At the RPBE level, the (101) surface of MnCoGe [Pnma] shows an adsorption energy of O by RPBE of -0.266 eV.
At the r²SCAN level, the (010) surface of Ca2CdO3 [Cmcm] shows a surface energy of 0.83 J/m2.
According to r²SCAN, FeNi15Sb4 [P4/mmm] has an elongation of the equilibrium shape of 1, a flatness of the equilibrium shape of 1.09, a mean surface energy of the equilibrium shape of 1.43 J/m² and a formation energy of a 5 nm particle of 0.058 eV per atom.
According to r²SCAN, MnPt$_{6}$Zr [No. 123] has a largest atomic moment of 4.20 μB, a magnetisation of 0.46 T, a size of the spin polarisation at Fermi level of 2 % and a lead of parallel spins over the best other order of 6 meV per magnetic atom.
According to r²SCAN, Cu8Zn2Si [C2/m] has a magnetic moment of 0.00 μB/atom.
According to G₀W₀@r²SCAN (with r²SCAN's spin-orbit coupling added), Ga2Se5 [C2/m] has a calculated least direct gap by G0W0 with spin-orbit coupling of 2.18 eV and a calculated excess of the least direct gap over the band gap by G0W0 with spin-orbit coupling of 0.38 eV.
At the r²SCAN level, BaGe$_{3}$Mg$_{4}$ [No. 123] shows a bulk modulus of 52 GPa.
According to r²SCAN+rVV10, a (110) slab of antiperovskite OSnSr$_{3}$ [No. 221] has a surface energy of 0.85 J/m2.